{"compound": "MoSSe", "space_group": "Cm", "system": "2D sheet, 3L", "method": "PBE+D3(BJ)", "average nearest-neighbor distance [angstrom]": 2.440, "thickness d from the bottommost to the topmost atom [angstrom]": 15.83, "mean spacing of neighbouring layers [angstrom]": 6.226}
{"compound": "HfZrAs2Br2", "space_group": "P2/m", "system": "sheet, 1 layer", "method": "PBE+D3(BJ)", "average nearest-neighbor distance [angstrom]": 2.678, "thickness d from the bottommost to the topmost atom [angstrom]": 3.578, "cell length a [angstrom]": 3.532, "unit-cell parameter b [angstrom]": 6.513}
{"compound": "MgZnO2", "space_group": "R-3m", "system": "(11-20) surface, 6.0 Å film", "method": "PBEsol", "average nearest-neighbor distance [angstrom]": 2.002, "slab thickness between the outermost nuclei [angstrom]": 4.437, "minimum nearest-neighbour distance [angstrom]": 1.990}
{"compound": "Cu2Sb-type MnAlGe", "space_group": "P4/nmm", "system": "(100)-oriented surface, 7.8 Å thick film", "method": "PBE", "average nearest-neighbor distance [angstrom]": 2.513, "slab thickness between the outermost nuclei [angstrom]": 6.223, "minimum nearest-neighbour distance [angstrom]": 2.474}
{"compound": "LuScP2", "space_group": "P4/mmm", "system": "(110)-oriented surface, 5.4 Å thick film", "method": "PBE", "average nearest-neighbor distance [angstrom]": 2.659, "slab thickness between the outermost nuclei [angstrom]": 2.972, "minimum nearest-neighbour distance [angstrom]": 2.600}
{"compound": "hexagonal Pd2Si", "system": "(10-10)-oriented surface, 11.2 Å thick film", "method": "PBEsol", "average nearest-neighbor distance [angstrom]": 2.409, "slab thickness between the outermost nuclei [angstrom]": 9.639, "minimum nearest-neighbour distance [angstrom]": 2.353}
{"compound": "nickeline (NiAs)", "system": "(11-20)-oriented surface, 7.3 Å thick film", "method": "PBE", "average nearest-neighbor distance [angstrom]": 2.361, "slab thickness between the outermost nuclei [angstrom]": 5.609, "minimum nearest-neighbour distance [angstrom]": 2.318}
{"compound": "LiFeO2", "space_group": "I41/amd", "system": "(001)-oriented surface, 8.1 Å thick film", "method": "PBEsol", "average nearest-neighbor distance [angstrom]": 1.980, "slab thickness between the outermost nuclei [angstrom]": 6.374, "minimum nearest-neighbour distance [angstrom]": 1.959}
{"compound": "Co6MoSi6", "space_group": "P6/mmm", "system": "(10-11) surface, 11.0 Å film", "method": "PBE", "average nearest-neighbor distance [angstrom]": 2.327, "slab thickness between the outermost nuclei [angstrom]": 9.656, "minimum nearest-neighbour distance [angstrom]": 2.245}
{"compound": "Mn2Fe3", "space_group": "C2/m", "system": "(100)-oriented surface, 10.4 Å thick film", "method": "LDA", "remark": "doubtful", "average nearest-neighbor distance [angstrom]": 2.301, "slab thickness between the outermost nuclei [angstrom]": 9.365, "minimum nearest-neighbour distance [angstrom]": 2.245}
{"compound": "ordered BiSbSe0.5Te2.5", "space_group": "C2/m", "system": "2D sheet, 2L", "method": "PBE+D3(BJ)", "average nearest-neighbor distance [angstrom]": 3.017, "thickness d from the bottommost to the topmost atom [angstrom]": 17.43, "mean spacing of neighbouring layers [angstrom]": 10.02}
{"compound": "RuPt", "space_group": "Pmn21", "system": "(100)-oriented surface, 6.8 Å thick film", "method": "r²SCAN", "average nearest-neighbor distance [angstrom]": 2.567, "slab thickness between the outermost nuclei [angstrom]": 5.332, "minimum nearest-neighbour distance [angstrom]": 2.438}
{"compound": "HfSi", "system": "(10-10) film, about 13 Å thick, with Pt for the outermost Si", "method": "PBE", "average nearest-neighbor distance [angstrom]": 2.683, "thickness d from the bottommost to the topmost atom [angstrom]": 12.07, "shortest interatomic distance between a substituted site and the remainder of the film [angstrom]": 2.763}
{"compound": "ordered Ba0.5Ca0.5ZrO3", "space_group": "Imm2", "system": "(100)-oriented surface, 11.7 Å thick film", "method": "PBEsol", "average nearest-neighbor distance [angstrom]": 2.101, "slab thickness between the outermost nuclei [angstrom]": 10.42, "minimum nearest-neighbour distance [angstrom]": 1.918}
{"compound": "PAsO4", "space_group": "Pnma", "system": "2D sheet, 2L", "method": "PBE+D3(BJ)", "average nearest-neighbor distance [angstrom]": 1.594, "thickness d from the bottommost to the topmost atom [angstrom]": 9.237, "mean spacing of neighbouring layers [angstrom]": 4.148}
{"compound": "InBi", "space_group": "P4/nmm", "system": "(100) surface, 7.3 Å film", "method": "PBEsol", "average nearest-neighbor distance [angstrom]": 3.187, "slab thickness between the outermost nuclei [angstrom]": 4.787, "minimum nearest-neighbour distance [angstrom]": 3.127}
{"compound": "MgTe", "space_group": "P6422", "system": "(10-10)-oriented surface, 14.2 Å thick film", "method": "r²SCAN", "average nearest-neighbor distance [angstrom]": 2.768, "slab thickness between the outermost nuclei [angstrom]": 11.83, "minimum nearest-neighbour distance [angstrom]": 2.702}
{"compound": "monoclinic HfO2", "space_group": "P21/c", "system": "(010) surface, 5.1 Å film", "method": "LDA", "average nearest-neighbor distance [angstrom]": 1.959, "slab thickness between the outermost nuclei [angstrom]": 4.088, "minimum nearest-neighbour distance [angstrom]": 1.909}
{"compound": "PtAuSn8", "space_group": "C222", "system": "(010)-oriented surface, 17.6 Å thick film", "method": "PBE", "average nearest-neighbor distance [angstrom]": 2.822, "slab thickness between the outermost nuclei [angstrom]": 14.54, "minimum nearest-neighbour distance [angstrom]": 2.767}
{"compound": "LiAg3Cl4", "space_group": "C2/m", "system": "(100)-oriented surface, 19.1 Å thick film", "method": "PBE", "average nearest-neighbor distance [angstrom]": 2.620, "slab thickness between the outermost nuclei [angstrom]": 16.50, "minimum nearest-neighbour distance [angstrom]": 2.425}
{"compound": "ZnFeTe2", "space_group": "P-3m1", "system": "(11-20)-oriented surface, 6.3 Å thick film", "method": "PBEsol", "remark": "doubtful", "average nearest-neighbor distance [angstrom]": 2.520, "slab thickness between the outermost nuclei [angstrom]": 4.292, "minimum nearest-neighbour distance [angstrom]": 2.452}
{"compound": "IrMoO5", "space_group": "Amm2", "system": "(010) surface, 5.9 Å film", "method": "PBE", "average nearest-neighbor distance [angstrom]": 1.892, "slab thickness between the outermost nuclei [angstrom]": 4.865, "minimum nearest-neighbour distance [angstrom]": 1.826}
{"compound": "Bi2Pd", "space_group": "I4/mmm", "system": "(100) surface, 5.0 Å film", "method": "PBE", "average nearest-neighbor distance [angstrom]": 2.895, "slab thickness between the outermost nuclei [angstrom]": 2.992, "minimum nearest-neighbour distance [angstrom]": 2.835}
{"compound": "BaSrTiSnO6", "space_group": "I-4", "system": "(100)-oriented surface, 11.3 Å thick film", "method": "PBEsol", "average nearest-neighbor distance [angstrom]": 2.060, "slab thickness between the outermost nuclei [angstrom]": 10.83, "minimum nearest-neighbour distance [angstrom]": 1.753}